Compound	Symmetry	Theory	Lowest q = 0 optical phonon frequency ν_opt (minus sign if imaginary) [cm-1]
TiO2	P42/nmc	PET-MAD-S 1.6+D3(BJ) (machine-learned potential)	-63.77